Calculated properties

Calculations on a 2D slab of nickel(IV) oxide (NiO2) (R-3m) (3 layers) with rVV10 yield an electron affinity χ of 7.2 eV.
Calculations on a 2D slab of CdHgAsBr (Pmma) (1 layer) with DFT-LDA yield an electron affinity χ of 4.4 eV.
Calculations on the (0 1 0) facet of KNaC2 (Pnma) (5.4 Å film) with r²SCAN+D3(BJ)-ATM yield an electron affinity χ of 0.6 eV.
With r²SCAN, we obtain for a (001)-oriented film of LaBiO4 (about 10 Å thick (on the ordered crystal's own axes), with Se for the outermost O) an electron affinity χ of 5.4 eV.
Calculations on the (1 1 0) facet of Ni2Ge3O8 (C2/m) (4.9 Å film) with vdW-DF2 yield an electron affinity χ of 5.8 eV.
With GGA-PBEsol, we obtain for the (1 0 0) facet of Sr2MgBi2 (Cmc21) (4.9 Å film) an electron affinity χ of 3.3 eV.
Calculations on a (110)-oriented film of SrSiAs2 (about 10 Å thick (on the ordered crystal's own axes), with Bi for the outermost As) with HLE16 yield an electron affinity χ of 4.0 eV.
With HISS, we obtain for the (1 1 0) facet of ZrNH (F-43m) (8.8 Å film) an electron affinity χ of 2.4 eV.
With EV93, we obtain for the (1 1 0) facet of RbCl2F (P4/mmm) (14.0 Å film) an electron affinity χ of 3.1 eV.
Calculations on the (1 1 0) facet of strontium pyroniobate (Sr2Nb2O7) (C2/m) (5.6 Å film) with rMS-RPBEl yield an electron affinity χ of 1.7 eV.
With HSE, we obtain for the (0 1 0) facet of Y2ScGaN4 (C2/m) (8.1 Å film) an electron affinity χ of 2.1 eV.
With r²SCAN+D3(BJ)-ATM, we obtain for the (1 0 0) facet of Ba4SbTe2Cl (I4/mmm) (3.4 Å film) an electron affinity χ of 1.8 eV.
Calculations on the (0 1 0) facet of Ga3PAs2 (Cc) (17.8 Å film) with rSCAN yield an electron affinity χ of 4.1 eV.
With DFT-LDA, we obtain for a 2D slab of In2GaTeSe2 (Cm) (2 layers) (remark: doubtful) an electron affinity χ of 4.4 eV.
With HSE12, we obtain for the (1 0 0) facet of InAlSe2 (I4/mcm) (4.1 Å film) (remark: doubtful: this k-mesh is coarse for a metal) an electron affinity χ of 5.3 eV.
Calculations on the (11-20) facet of Cs2SiH6 (P-3m1) (11.5 Å film) with SCAN yield an electron affinity χ of 1.5 eV.